Simulation summary

According to r2SCAN meta-GGA, Y2VO8P in I-4m2, no. 119 (remark: signs depend on the cell's orientation) has an electrooptic constant r13 of -1.02 pm/V and an electrooptic constant r51 of -0.58 pm/V. At the r2SCAN meta-GGA level, AlNd2O3N in I4mm, no. 107 (remark: signs depend on the cell's orientation) shows an electrooptic constant r51 of -4.40 pm/V, an electrooptic constant r33 of 3.10 pm/V and an electrooptic constant r13 of -1.39 pm/V. At the r2SCAN and r2SCAN+rVV10 level, AlY3Se6 in Cmc21, no. 36 (remark: signs depend on the cell's orientation) shows an electrooptic constant r33 of 2.39 pm/V, an electrooptic constant r23 of -1.47 pm/V, an electrooptic constant r42 of -1.08 pm/V, an electrooptic constant r51 of -0.87 pm/V and an electrooptic constant r13 of -0.82 pm/V. At the r2SCAN meta-GGA level, Ti3TeO8 in P1, no. 1 (remark: signs depend on the cell's orientation) shows an electrooptic constant r13 of 0.58 pm/V, an electrooptic constant r52 of 0.41 pm/V, an electrooptic constant r63 of -0.31 pm/V, an electrooptic constant r62 of -0.28 pm/V, an electrooptic constant r33 of -0.08 pm/V and an electrooptic constant r61 of -0.03 pm/V. At the r2SCAN meta-GGA level, NaSbP2S6 in P21 (remark: signs depend on the cell's orientation) shows an electrooptic constant r63 of 1.83 pm/V and an electrooptic constant r32 of 0.91 pm/V. At the r2SCAN meta-GGA level, PdRuZr2Sb2 in I-42d, no. 122 (remark: signs depend on the cell's orientation) shows an electrooptic constant r63 of 0.90 pm/V and an electrooptic constant r41 of 0.49 pm/V. According to r2SCAN meta-GGA, MgKBO3 in P213, no. 198 (remark: signs depend on the cell's orientation) has an electrooptic constant r41 of -0.09 pm/V. According to r2SCAN meta-GGA, MgSrSF2 in P4mm, no. 99 (remark: signs depend on the cell's orientation) has an electrooptic constant r13 of 1.43 pm/V, an electrooptic constant r51 of 0.98 pm/V and an electrooptic constant r33 of -0.63 pm/V. According to r2SCAN and r2SCAN+rVV10, CuAlCl4 in Pna21 (remark: signs depend on the cell's orientation) has an electrooptic constant r33 of -0.79 pm/V, an electrooptic constant r23 of 0.58 pm/V, an electrooptic constant r51 of 0.52 pm/V, an electrooptic constant r13 of 0.39 pm/V and an electrooptic constant r42 of 0.33 pm/V. According to r2SCAN and r2SCAN+rVV10, Au2BaGeSe3S in P1, no. 1 (remark: signs depend on the cell's orientation) has an electrooptic constant r63 of 0.90 pm/V, an electrooptic constant r22 of 0.82 pm/V, an electrooptic constant r42 of -0.80 pm/V, an electrooptic constant r43 of 0.70 pm/V, an electrooptic constant r32 of 0.63 pm/V and an electrooptic constant r11 of 0.61 pm/V. At the r2SCAN and r2SCAN+rVV10 level, CaAu2F12 in C2 (remark: signs depend on the cell's orientation) shows an electrooptic constant r61 of -0.64 pm/V, an electrooptic constant r32 of -0.61 pm/V, an electrooptic constant r43 of -0.43 pm/V, an electrooptic constant r52 of -0.35 pm/V, an electrooptic constant r22 of 0.26 pm/V and an electrooptic constant r12 of -0.22 pm/V. At the r2SCAN and r2SCAN+rVV10 level, AlYBa2S5 in Cmc21, no. 36 (remark: signs depend on the cell's orientation) shows an electrooptic constant r23 of -1.66 pm/V, an electrooptic constant r42 of -1.17 pm/V, an electrooptic constant r33 of -0.83 pm/V, an electrooptic constant r13 of 0.48 pm/V and an electrooptic constant r51 of 0.37 pm/V.